First-principles data

Task: estimate the PBEsol on r2SCAN geometries result for silicon impurity atoms dissolved in cubic HfC (hafnium carbide) [Fm-3m, No. 225] (rich limits set by the pure elements or spontaneous vacancies, ignoring other compounds) (remark: the same calculation in r2SCAN missed its lab check; this route is in doubt).
Answer: equilibrium activation energy of diffusion by Hf vacancies, from its most stable site (Hf-rich) 13.37 eV and equilibrium activation energy of diffusion by Hf vacancies, from its most stable site (C-rich) 9.71 eV